Computed values

| Formula | System | Theory | Remark | Net Ru growth per cycle (100 °C) [atoms/nm²] |
|---|---|---|---|---|
| thermal ALD of Ru on Ru(10-11) from Ru(N,N'-dimethylacetamidinate)2(CO)2, followed by H2 | doses: 10 Pa for 2 s then 100 Pa for 10 s, with 5 s purges, Me-amd: N,N'-dimethylacetamidinate | a mean-field microkinetic model on rev-vdW-DF2 (worse than guessing on published processes) | this model missed its lab check; the precursor already loosens a ligand as it lands; the model has no sink for the precursor's carbon, so any that stays limits growth; no growth of Ru, with solid C favoured; that may be false, as this functional puts deposition too far uphill | 0.0052 |